Calculated properties

DFT (PBEsol) gives CuAu-ordered CuInS2 [P-4m2] (+1% biaxial strain in the (001) plane) an energy relative to the unstrained cell of 0.975 meV/atom and a mean in-plane stress, positive in tension of 0.761 GPa.

PET-OMat-S (machine-learned potential) gives ZnWN<sub>2</sub> [P6<sub>3</sub>mc, no. 186] an elastic constant C44 of 66.04 GPa, a Poisson's ratio (Hill average) of 0.286, a longitudinal speed of sound in a polycrystal of 6.306 km/s, a transverse speed of sound in a polycrystal of 3.454 km/s and an elastic Debye temperature of 518.3 K.

HSE12 gives TiCo<sub>2</sub>Si [Fm-3m, no. 225] (remark: doubtful) a net moment of 0.50 μB/atom. In the lab, it shows a saturation moment per atom of 0.49 μB (L2_1).

DFT (PBEsol) gives NbMnGa [I4mm] a lowest optical phonon at the zone centre (negative if imaginary) of 135.2 cm⁻¹.

DFT (r2SCAN) predicts that NbCo<sub>2</sub>Ti [Fm-3m, no. 225] has a density of 7.675 g/cm³, a mean distance to the nearest neighbour of 2.629 Å, a lattice constant a of 6.072 Å and a mean distance from the Ti site to its 8 nearest neighbours of 2.629 Å.

DFT (r2SCAN) predicts that VTa<sub>2</sub>Nb<sub>2</sub> [P-1, no. 2] has a volume of 17.1 Å³/atom.

DFT (r2SCAN) predicts that Hf<sub>5</sub>Ga<sub>2</sub>C<sub>3</sub> [R-3m, no. 166] (P = 4 GPa) has a lattice constant a of 3.263 Å, a lattice constant c of 49.22 Å, a density of 11.72 g/cm³, a mean distance to the nearest neighbour of 2.377 Å, a shortest distance from C to its first shell of neighbours of 2.218 Å and a longest distance from C to its first shell of neighbours of 2.335 Å.

DFT (r2SCAN) predicts that BaFe<sub>2</sub>O<sub>6</sub> [P-31m, no. 162] (remark: not the ground state; doubtful) has a mean electron mass of 2.33 m_e.